{"formula": "Be₅Au/β-Ga₂O₃(100) Schottky contact", "xc": "r2SCAN", "interface energy [J/m²]": -3.96}
{"formula": "V₃Sb/Si(001) Schottky contact", "xc": "r2SCAN", "interface energy [J/m²]": 1.23}
{"formula": "NbSi₂/O-terminated diamond(001) Schottky contact", "xc": "r2SCAN", "interface energy [J/m²]": -1.73}
{"formula": "TiSi₂/InAlP₂(001) Schottky contact", "xc": "r2SCAN", "interface energy [J/m²]": 1.25}
{"formula": "PdGa5 on GaN(000-1)", "xc": "r2SCAN", "interface energy [J/m²]": 0.96}
{"formula": "Lu₅Si₃/Si(001) Schottky contact, with Er segregation", "xc": "r2SCAN", "interface energy [J/m²]": 0.64}
{"formula": "Re₃B/4H-SiC(0001) Schottky contact", "xc": "r2SCAN", "interface energy [J/m²]": 2.66}
{"formula": "Pt₂Ga₃/AlGaN₂(101̄0) Schottky contact", "xc": "r2SCAN", "interface energy [J/m²]": 1.40}
{"formula": "Y₅Ge₃/ZnO(0001̄) Schottky contact", "xc": "r2SCAN", "interface energy [J/m²]": -4.76}
{"formula": "PdTe/β-Ga₂O₃(100) Schottky contact", "xc": "r2SCAN", "interface energy [J/m²]": 1.04}
{"formula": "PtSn₂/ZnTe(001) Schottky contact", "xc": "r2SCAN", "interface energy [J/m²]": 0.56}
{"formula": "TaNi₂/ZnO(101̄0) Schottky contact", "xc": "r2SCAN", "interface energy [J/m²]": 0.89}
{"formula": "TaMoN/β-Ga₂O₃(010) Schottky contact", "xc": "r2SCAN", "interface energy [J/m²]": -0.55}
{"formula": "RuGa/Si(111) Schottky contact", "xc": "r2SCAN", "interface energy [J/m²]": 0.02}
{"formula": "NiSi₂/Si(110) Schottky contact, with Bi segregation", "xc": "r2SCAN", "interface energy [J/m²]": 1.20}
{"formula": "NiP/Ge(001) Schottky contact", "xc": "r2SCAN", "interface energy [J/m²]": 1.12}
{"formula": "Ru/InGaAs₂(001) Schottky contact", "xc": "r2SCAN", "interface energy [J/m²]": 1.26}
{"formula": "LaH2 on InAlP2(001)", "xc": "r2SCAN", "interface energy [J/m²]": -1.05}
{"formula": "TaNi₂Ga/O-terminated diamond(110) Schottky contact", "xc": "r2SCAN", "interface energy [J/m²]": -1.82}
{"formula": "YCu₅/ZnO(101̄0) Schottky contact", "xc": "r2SCAN", "interface energy [J/m²]": -0.79}
{"formula": "HfOs/F-terminated diamond(001) Schottky contact", "xc": "r2SCAN", "interface energy [J/m²]": -1.60}
{"formula": "VH₂/GaN(0001̄) Schottky contact", "xc": "r2SCAN", "interface energy [J/m²]": 1.33}
{"formula": "Zr/GaP(001) Schottky contact", "xc": "r2SCAN", "interface energy [J/m²]": -1.84}
{"formula": "HfSi/diamond(001) Schottky contact", "xc": "r2SCAN", "interface energy [J/m²]": 2.81}